Simulation summary

Cu2ZnSnS4 (space group Pmn21), -2.4% biaxial strain in the (010) plane by DFT (r2SCAN) -> computed smallest valence-to-conduction band gap at the same k-point 0.496 eV
TaTi2Se6 (space group No. 12) by DFT-PBEsol (remark: doubtful: it includes the strain energy of another functional's geometry) -> formation energy -1.02 eV/atom